First-principles data

Crystal  Symmetry  Case  Functional  Electron affinity χ [eV]  experiment
1T-SnSe2  P-3m1  sheet, 4 layers  RPBE+D3  5.13  SnSe2 (P-3m1): electron affinity 5.18 eV (n-type)